Computed values

Task: estimate the r2SCAN result for V4Rh3Ir2 (C2/m).
Answer: (ρλ)_max (worst transport axis) 19.9 ×10⁻¹⁶ Ω m²

Q: What does r2SCAN give for Pu3Au4Zn2 (C2/m)?
A: The (ρλ)_max (worst transport axis) is 38.7 ×10⁻¹⁶ Ω m².

Task: estimate the r2SCAN result for LaCoHf2N4 (Cmcm).
Answer: (ρλ)_max (worst transport axis) 44.7 ×10⁻¹⁶ Ω m² and current spin polarisation P -92 %

Task: estimate the r2SCAN result for Ba2Au7Ga2 (C2/m, No. 12).
Answer: (ρλ)_max (worst transport axis) 41.7 ×10⁻¹⁶ Ω m²

Q: What does r2SCAN give for NbNiIrGa (I-4m2, No. 119)?
A: The (ρλ)_max (worst transport axis) is 66.6 ×10⁻¹⁶ Ω m² and the current spin polarisation P is 45 %.

Q: What does r2SCAN give for NbNiGe (Pnma)?
A: The (ρλ)_max (worst transport axis) is 30.5 ×10⁻¹⁶ Ω m².

Task: estimate the r2SCAN result for CoPd (Cmmm, No. 65).
Answer: (ρλ)_max (worst transport axis) 12.6 ×10⁻¹⁶ Ω m² and current spin polarisation P 64 %

Q: What does r2SCAN give for Sc3Zr5 (Pmm2, No. 25)?
A: The (ρλ)_max (worst transport axis) is 46.5 ×10⁻¹⁶ Ω m².

Q: What does r2SCAN give for NaSr2 (I4/mmm)?
A: The (ρλ)_max (worst transport axis) is 22.8 ×10⁻¹⁶ Ω m².

Task: estimate the r2SCAN result for ZrNi3Zn2 (P-3m1, No. 164).
Answer: (ρλ)_max (worst transport axis) 26.0 ×10⁻¹⁶ Ω m² and current spin polarisation P -4 %

Task: estimate the r2SCAN result for L10 VRh.
Answer: (ρλ)_max (worst transport axis) 5.72 ×10⁻¹⁶ Ω m²

Q: What does r2SCAN give for IrPtAl2 (P4/mmm)?
A: The (ρλ)_max (worst transport axis) is 33.7 ×10⁻¹⁶ Ω m².

Task: estimate the r2SCAN result for Au6AlSn (C2/m, No. 12).
Answer: (ρλ)_max (worst transport axis) 14.5 ×10⁻¹⁶ Ω m²

Q: What does r2SCAN give for La4CoIn3 (P4/mmm, No. 123)?
A: The (ρλ)_max (worst transport axis) is 39.9 ×10⁻¹⁶ Ω m² and the current spin polarisation P is 32 %.

Q: What does r2SCAN give for CaZr2S4 (Cmcm, No. 63)?
A: The (ρλ)_max (worst transport axis) is 69.1 ×10⁻¹⁶ Ω m².

Q: What does r2SCAN give for V4C3S (P63/mmc)?
A: The (ρλ)_max (worst transport axis) is 22.9 ×10⁻¹⁶ Ω m².

Task: estimate the r2SCAN result for Ba2Ni5Ga4 (Fmmm, No. 69).
Answer: (ρλ)_max (worst transport axis) 31.4 ×10⁻¹⁶ Ω m² and current spin polarisation P 11 %

Q: What does r2SCAN give for Ti6InGe (Amm2, No. 38)?
A: The (ρλ)_max (worst transport axis) is 51.7 ×10⁻¹⁶ Ω m².

Q: What does r2SCAN give for V2Ru (C2/m, No. 12)?
A: The (ρλ)_max (worst transport axis) is 9.37 ×10⁻¹⁶ Ω m².

Q: What does r2SCAN+rVV10 give for Ba2SrSn2Sb4 (C2/m, No. 12)?
A: The (ρλ)_max (worst transport axis) is 152 ×10⁻¹⁶ Ω m².

Task: estimate the r2SCAN result for Zr2VNi (P4/mmm).
Answer: (ρλ)_max (worst transport axis) 17.6 ×10⁻¹⁶ Ω m²

Q: What does r2SCAN give for Ba5Ga5Si (P-6m2, No. 187)?
A: The (ρλ)_max (worst transport axis) is 40.6 ×10⁻¹⁶ Ω m².

Q: What does r2SCAN give for Ni6Ga2N (P4/mmm)?
A: The (ρλ)_max (worst transport axis) is 21.2 ×10⁻¹⁶ Ω m² and the current spin polarisation P is 2 %.

Q: What does r2SCAN give for CaMgAu2Ga (I-4m2)?
A: The (ρλ)_max (worst transport axis) is 14.2 ×10⁻¹⁶ Ω m².

Q: What does r2SCAN give for MnFe14Zn (Cmmm, No. 65)?
A: The (ρλ)_max (worst transport axis) is 13.6 ×10⁻¹⁶ Ω m² and the current spin polarisation P is 73 %.

Q: What does r2SCAN+rVV10 give for PrYbSe3 (Cmcm, No. 63)?
A: The (ρλ)_max (worst transport axis) is 385 ×10⁻¹⁶ Ω m².

Q: What does r2SCAN give for WCr5 (Cmmm)?
A: The (ρλ)_max (worst transport axis) is 37.5 ×10⁻¹⁶ Ω m² and the current spin polarisation P is 12 %.

Task: estimate the r2SCAN result for La2Zn5Ge3 (Ibam, No. 72).
Answer: (ρλ)_max (worst transport axis) 46.8 ×10⁻¹⁶ Ω m²

Task: estimate the r2SCAN result for Gd3MnB7 (Cmcm, No. 63).
Answer: (ρλ)_max (worst transport axis) 40.0 ×10⁻¹⁶ Ω m² and current spin polarisation P 13 %

Q: What does r2SCAN give for Ba8Pt2Ag3 (C2/m, No. 12)?
A: The (ρλ)_max (worst transport axis) is 47.5 ×10⁻¹⁶ Ω m² and the current spin polarisation P is 21 %.

Task: estimate the r2SCAN result for μ-Nb6Ni7.
Answer: (ρλ)_max (worst transport axis) 23.7 ×10⁻¹⁶ Ω m²

Q: What does r2SCAN give for Sc2Pd6Ga (R-3m, No. 166)?
A: The (ρλ)_max (worst transport axis) is 26.7 ×10⁻¹⁶ Ω m².